Computed values

When interstitial H near the interface of amorphous Al2O3 on SnO(001) (distance to interface 2 = 4.9 Å, in a-Al₂O₃, CN(O) = 1 at q = +1, CN(Al) = 2 at q = -1) is calculated with HSE06+D3(BJ) (remark: one site in one model; one charge is only metastable; this method missed its lab check; includes rebonding), the mass-weighted displacement ΔQ between charge states +1 and 0 is 3.5 amu^½ Å. When calcium replacing yttrium in cubic Y₂O₃ (Y site type: 6 × O at mean 2.28 Å, spin polarization 2 μB at q = +1 and 1 μB at q = 0) is calculated with HISS (remark: the same atoms are lower as another defect), the mass-weighted displacement ΔQ between charge states +1 and 0 is 2.90 amu^½ Å and the largest single-atom relaxation between charge states +1 and 0 is 0.16 angstrom. We ran r2SCAN meta-GGA on interstitial N in wurtzite AlN in P63mc (net spin 1 μB at charge 0 and 0 μB at charge -1) and found that its mass-weighted displacement ΔQ between charge states 0 and -1 is 3.46 amu^½ Å and its largest single-atom relaxation between charge states 0 and -1 is 0.53 angstrom. When fluorine at an interstitial site paired with fluorine replacing carbon in 4H-SiC (at a cubic (k) C lattice site, total spin moment 0 μB in the +2 charge state and 1 μB in the +1 charge state) is calculated with HSE06 hybrid DFT, the mass-weighted displacement ΔQ between charge states +2 and +1 is 0.50 amu^½ Å and the largest single-atom relaxation between charge states +2 and +1 is 0.03 angstrom.